First-principles data

Q: What does GGA-PBEsol give for monoclinic ordered Mg0.5Zn0.5O [#6] ((010) plane strained biaxially by +2%)?
A: The harmonic mean of the directional hole effective masses is 0.869 m0, the strain energy is 5.112 meV atom⁻¹ and the mean in-plane stress (negative in compression) is 3.699 GPa.